At the AM05 level, NbP (I4$_1$md, #109) ((110) plane strained biaxially by -3%) shows a ΔE vs. the undeformed cell of 44.75 meV per atom and an average in-plane normal stress (+ tensile, − compressive) of -16.11 GPa.
According to PET-OMAD-S (machine-learned potential), Y$_{3}$In$_{3}$AlGaN$_{8}$ (Cm) (+1.2% uniaxial strain along [001]) has a ΔE vs. the undeformed cell of 0.821 meV per atom and a longitudinal stress in uniaxial tension (+) or compression (−) of 1.815 GPa.